Calculations on a surface Ta atom (bonded to 10 Ta, and to Cl and W of the adsorbate; 0.2 Å above the adsorbate-free surface's top heavy atom) beside reacted WCl5 (split into ClW (on Ta) and 4 × Cl (on Ta)) on bare Ta(110) (coverage 0.81 per nm²) with r²SCAN on r²SCAN+rVV10 geometries (remark: other products may be lower) yield a Bader charge on Ta in the ground state of 0.37 e and a Bader charge of Ta with the core hole (hole charge included) of -0.40 e.